Simulation summary

According to LDA, a (111) superlattice composed of the perovskites BaTiO₃ and BaZrO₃ (3 and 1 cation planes in turn, stress-free, space group Cm, pseudocubic axes a ≤ b ≤ c) (remark: not checked against measurements; functionals give different space groups) has an average a-axis polar displacement of titanium atoms of 0.032 angstrom, a site-averaged Ti polar displacement δb of 0.032 angstrom and a mean Ti polar displacement along the c axis of 0.053 angstrom.

At the LDA level, perovskite SrTiO3 with 2 Bi for Sr and 2 Sc for Ti in 8 formula units (one quasi-random cell, stress-free, space group Cc, pseudocubic axes a ≤ b ≤ c) (remark: not checked against measurements; omits the quantum motion that keeps real SrTiO3 non-polar; includes local shifts around the defects) shows an average a-axis polar displacement of titanium atoms of 0.068 angstrom, a site-averaged Ti polar displacement δb of 0.087 angstrom and a mean Ti polar displacement along the c axis of 0.087 angstrom.

According to r²SCAN+rVV10, Ruddlesden-Popper Sr₅Ti₄O₁₃ with 2 Ti replaced by Zr per 2 formula units (lowest arrangement found, stress-free, space group Cc, the ideal Ruddlesden-Popper cell's axes a ≤ b) (remark: not checked against measurements; includes local shifts around the defects) has an average a-axis polar displacement of titanium atoms of 0.024 angstrom, a site-averaged Ti polar displacement δb of 0.024 angstrom and a mean Ti polar displacement along the c axis of 0.009 angstrom.

At the LDA level, perovskite SrTiO₃:Nd,Al (4 Nd_Sr + 4 Al_Ti per 8 f.u.) (single SQS, fully relaxed, space group Cc, pseudocubic a ≤ b ≤ c) (remark: not checked against measurements; omits the quantum motion that keeps real SrTiO3 non-polar; includes local shifts around the defects) shows an average a-axis polar displacement of titanium atoms of 0.008 angstrom, a site-averaged Ti polar displacement δb of 0.010 angstrom, a mean Ti polar displacement along the c axis of 0.010 angstrom and an ionic polarization calculated from formal charges of 1.1 μC/cm².

According to LDA, perovskite SrTiO₃:Ba,Hf (2 Ba_Sr + 2 Hf_Ti per 8 f.u.) (single SQS, fully relaxed, space group Cc, pseudocubic a ≤ b ≤ c) (remark: not checked against measurements; omits the quantum motion that keeps real SrTiO3 non-polar; includes local shifts around the defects) has an average a-axis polar displacement of titanium atoms of 0.051 angstrom, a site-averaged Ti polar displacement δb of 0.051 angstrom and a mean Ti polar displacement along the c axis of 0.109 angstrom.

According to PBEsol, an anatase TiO₂ supercell of 16 formula units with 1 Bi substituting for Ti and 1 F for O (zero-stress geometry in Pm, lowest-energy atomic arrangement found, directions of the perfect anatase cell, taking a ≤ b) (remark: not checked against measurements; functionals give different space groups; includes local shifts around the defects) has an average a-axis polar displacement of titanium atoms of 0.011 angstrom, a site-averaged Ti polar displacement δb of 0.000 angstrom and a mean Ti polar displacement along the c axis of 0.006 angstrom.

According to PBEsol, RP-phase Sr₅Ti₄O₁₃ co-doped with 2 K at the Sr site and 2 Ta at the Ti site per 2 f.u. (lowest-energy arrangement found, stress-free, in C2, axes from the undistorted RP structure with a ≤ b) (remark: not checked against measurements; includes local shifts around the defects) has an average a-axis polar displacement of titanium atoms of 0.000 angstrom, a site-averaged Ti polar displacement δb of 0.000 angstrom and a mean Ti polar displacement along the c axis of 0.007 angstrom.

According to r²SCAN+rVV10, a (001) superlattice composed of the perovskites CaTiO₃ and CaHfO₃ (alternating 1 and 1 cation layers, zero stress, space group P21, pseudocubic axes with a ≤ b) (remark: not checked against measurements) has an average a-axis polar displacement of titanium atoms of 0.086 angstrom, a site-averaged Ti polar displacement δb of 0.000 angstrom and a mean Ti polar displacement along the c axis of 0.000 angstrom.

According to LDA, perovskite BaTiO3 with 2 Er for Ti and 1 O vacancy in 8 formula units (lowest arrangement found, stress-free, space group P1, pseudocubic axes a ≤ b ≤ c) (remark: not checked against measurements; includes local shifts around the defects) has an average a-axis polar displacement of titanium atoms of 0.105 angstrom, a site-averaged Ti polar displacement δb of 0.105 angstrom, a mean Ti polar displacement along the c axis of 0.052 angstrom and an ionic polarization calculated from formal charges of 16.3 μC/cm².

At the r²SCAN+rVV10 level, TiO₂ in the rutile structure with 4 P in place of Ti and 1 vacant Ti site for every 16 formula units (energetically most favorable arrangement found, stress-free (P1), referred to the ideal rutile cell with a ≤ b) (remark: not checked against measurements; the rutile cell can't hold a distortion that may lower it; undoped rutile TiO2 comes out much too soft; includes local shifts around the defects) shows an average a-axis polar displacement of titanium atoms of 0.027 angstrom, a site-averaged Ti polar displacement δb of 0.002 angstrom and a mean Ti polar displacement along the c axis of 0.030 angstrom.

According to PBEsol, potassium- and Nb-codoped perovskite CaTiO₃ (1 K for Ca, 1 Nb for Ti, 8 f.u.) (one SQS realization, zero-stress geometry, s.g. P1, a ≤ b ≤ c in pseudocubic notation) (remark: not checked against measurements; the perovskite cell's tilts and polarity may come from its cation order; includes local shifts around the defects) has an average a-axis polar displacement of titanium atoms of 0.022 angstrom, a site-averaged Ti polar displacement δb of 0.043 angstrom and a mean Ti polar displacement along the c axis of 0.076 angstrom.

At the LDA level, a perovskite cell of 8 BaTiO₃ units with 1 of its barium atoms replaced by cadmium (stress-free, space group Amm2, pseudocubic axes a ≤ b ≤ c) (remark: not checked against measurements; functionals give different space groups; one mode may be slightly unstable; includes local shifts around the defects) shows an average a-axis polar displacement of titanium atoms of 0.000 angstrom, a site-averaged Ti polar displacement δb of 0.109 angstrom and a mean Ti polar displacement along the c axis of 0.109 angstrom.

According to PBEsol, rutile TiO2 with 1 Gd for Ti and 1 F for O in 16 formula units (lowest arrangement found, stress-free, space group Cm, the ideal rutile cell's axes a ≤ b) (remark: not checked against measurements; the rutile cell can't hold a distortion that may lower it; undoped rutile TiO2 comes out much too soft; includes local shifts around the defects) has an average a-axis polar displacement of titanium atoms of 0.036 angstrom, a site-averaged Ti polar displacement δb of 0.024 angstrom and a mean Ti polar displacement along the c axis of 0.000 angstrom.

According to LDA, an anatase cell of 16 TiO₂ units with 2 In and 1 W occupying Ti positions (most stable of the configurations tested, unstressed, C2 space group, axes in the ideal anatase setting with a ≤ b) (remark: not checked against measurements; includes local shifts around the defects) has an average a-axis polar displacement of titanium atoms of 0.005 angstrom, a site-averaged Ti polar displacement δb of 0.005 angstrom and a mean Ti polar displacement along the c axis of 0.000 angstrom.

At the r²SCAN+rVV10 level, perovskite BaTiO₃:Ca,Zr (1 Ca_Ba + 1 Zr_Ti per 8 f.u.) (unstressed R3m structure, one quasi-random configuration, a ≤ b ≤ c in pseudocubic notation) (remark: not checked against measurements; includes local shifts around the defects) shows an average a-axis polar displacement of titanium atoms of 0.108 angstrom, a site-averaged Ti polar displacement δb of 0.108 angstrom and a mean Ti polar displacement along the c axis of 0.108 angstrom.

According to r²SCAN+rVV10, Ruddlesden-Popper Sr₅Ti₄O₁₃ with 1 Sr replaced by Ba per 2 formula units (stress-free, space group Amm2, the ideal Ruddlesden-Popper cell's axes a ≤ b) (remark: not checked against measurements; functionals disagree on whether it's polar; its symmetry isn't settled; includes local shifts around the defects) has an average a-axis polar displacement of titanium atoms of 0.000 angstrom, a site-averaged Ti polar displacement δb of 0.000 angstrom, a mean Ti polar displacement along the c axis of 0.002 angstrom and an ionic polarization calculated from formal charges of 0.6 μC/cm².

According to r²SCAN+rVV10, perovskite-type BaTiO₃ co-doped on the Ti sublattice with 1 In and 1 Ta per 8 formula units (lowest-energy configuration found, zero stress, space group Cm, pseudocubic axes with a ≤ b ≤ c) (remark: not checked against measurements; includes local shifts around the defects) has an average a-axis polar displacement of titanium atoms of 0.076 angstrom, a site-averaged Ti polar displacement δb of 0.076 angstrom and a mean Ti polar displacement along the c axis of 0.158 angstrom.